DFT results

Formula; System; Theory; Remark; ¹¹⁵In quadrupolar coupling constant C_Q [MHz]
low-density a-InGaZnO4 (ρ = 5.24 g/cm³); In atom (bonded to 5 O at 2.03 to 2.54 Å), pristine, quenched model 8; LAK on r²SCAN geometries; "such values missed their lab check, which had only other elements; a learned potential made the glass"; -259